Simulation summary

InYb<sub>3</sub>C in Pm-3m, point defect Ge<sub>C</sub>, 1 in 7 | r²SCAN (remark: doubtful) | DOS within ~0.4 eV of E<sub>F</sub> 5.598 states/eV per atom
Zn<sub>3</sub>Hg<sub>2</sub>S<sub>4</sub>Se in Cm | PBEsol | K<sub>0</sub> 68 GPa
BiIn<sub>5</sub>Mg<sub>2</sub>(100) surface in Pbam, 6.8 Å film | PBEsol | average distance from each atom to its closest neighbor 3.047 Å | height difference between the highest and lowest nuclei in the film 5.794 Å | smallest interatomic separation 3.004 Å
La2RuNi3As4 in C222, Ga substituting for As (site 2 of 3), 1 in 12 | PBEsol | energy of substitution 0.39 eV
AlGaAsSb(010) surface in Cm, 8.0 Å film | HSE06 | DOS within ~0.2 eV of E<sub>F</sub> 0.410 states/eV per atom
IrIn3 in Pnma, (100) surface, 3.7 Å film | PET-OMAD-S (machine-learned potential) | surface energy σ 0.88 J m-2
Ti4W in P21/m, (010) surface, 4.6 Å film | EAM (force field) | surface energy σ 1.55 J m-2
Cm3CdO4 in R-3m | r²SCAN | maximum site-projected spin moment 6.560 μB